compound & system & functional & remark & result \\
\hline
amorphous MoO3 with 4.1 OH/nm² (model of the native oxide on Mo) & reaction [C2H3O2]* + HfCl4 → Cl* + [C2H3O2]HfCl3* at a full inhibitor layer of acetic acid (bound by AcOH + OH* → C2H3O2* + H2O; 4.1 per nm²), less one molecule per cell,, supercell area 1.46 nm², p_gas = 10 Pa & transition-state theory on ωB97M-V//r²SCAN+rVV10 & not checked against measurements; a structure isn't fully relaxed; one patch of a glass that a learned potential made; other bonds change too; the product can fall back, so it assumes a further step that takes 1 s; the reference layer relaxed to a lower form; with estimated vibrations & log10 of the net turnover frequency in s⁻¹ at 150 °C, neglecting competing reactions 1.5; log10 of the net turnover frequency in s⁻¹ at 250 °C, neglecting competing reactions -1.5; log10 of the net turnover frequency in s⁻¹ at 350 °C, neglecting competing reactions -3.5 \\
gaseous Mo(NtBu)F2⁺ & doublet, cation of: (tert-butylimido)difluoromolybdenum & ωB97X-D3(BJ) & - & Mo Hirshfeld charge 1.11 e; tert-butylimide ligand charge (Hirshfeld) 0.24 e; Hirshfeld atomic charge of each F -0.18 e; spin population (Hirshfeld) of the molybdenum atom 1.00; Hirshfeld fragment spin of the tert-butylimide ligand -0.06; per-atom F Hirshfeld spin population 0.03 \\
clean (100) surface of silicon with p(2×2) ordering of buckled dimers & O atom (bonded to H and C) of intact adsorbed EtCOOH, coverage = 0.85/nm2 & r²SCAN on r²SCAN+rVV10 geometries & - & net Bader charge of the oxygen atom in the ground state -1.21 e; net Bader charge of the core-ionized oxygen atom, core-hole charge included -0.77 e; ΔN_Bader of the adsorbate (core-hole state minus ground state, overestimates charge transfer) 0.37 \\
amorphous In-Ga-Zn oxide (In:Ga:Zn = 1:2:1) & O atom (bonded to 2 Ga and 1 Zn; to 1 In and 2 Zn without the defect; 3.52 Å from the defect) at interstitial H (charge -1; as a hydroxyl; nearest metals Ga at 2.3 Å, In at 2.4 Å, Ga at 2.6 Å, Zn at 2.6 Å and In at 2.6 Å) & DFT-r2SCAN & not checked against measurements; a learned potential made the glass; metals trap two of the electrons, and in HSE06 such forms are almost never as stable as charge +1; includes a lasting rearrangement of the glass; without the cell's charged background, about 0.2 eV higher per unit of positive charge; with the core hole its sign may differ & initial-state O 1s binding energy relative to the average for oxygen in the defect-free film 0.19 eV; initial-state oxygen 1s core-electron binding energy minus that of the same atom without the defect 0.56 eV \\
Ni vacancy on Al-terminated D513 Ni2Al3(10-10) & without reconstruction, thermodynamically most stable termination & DFT-PBEsol & not checked against measurements; its lowest form is Al vacancy plus Al on Ni's site & E_f^eff at 300 °C (relative to stoichiometric bulk) 0.21 eV \\
P42/nmc tetragonal ZrO2 containing 6.25% titanium on the metal sites & εxx = εyy = 0% referred to the polar phase's (111) plane, this phase's own lowest-energy orientation, one SQS realization, Zr30Ti2O64 & r²SCAN+rVV10 & - & Born effective charge Z* of Ti (average) 5.20 e; Born effective charge Z* of Zr (average) 5.44 e; Born effective charge Z* of O (average) -2.71 e \\
clean monoclinic ZrO2(-111) substrate after SiCl4 adsorption & molecular adsorption, coverage 0.75 nm⁻² & r²SCAN+rVV10 & at best metastable, as a reacted form is lower in r2SCAN+rVV10 & net Bader charge of the adsorbate 0.04 e; adsorption-induced vacuum level shift 0.90 eV \\
interstitial oxygen in amorphous InGaZnO4 & at a site where it rests at charge 0 as a peroxide ion, with O bonded to Ga at 1.98 Å, Zn at 2.23 Å, In at 2.25 Å, and O bonded to Ga at 1.97 Å, Zn at 2.43 Å, Fermi level at the conduction band minimum, against ½O2 & HISS & a learned potential made the glass; not checked against measurements, and a related check on crystals missed; a single hole may be bound too weakly; one site in one model & E_f (q = -1) -0.51 eV \\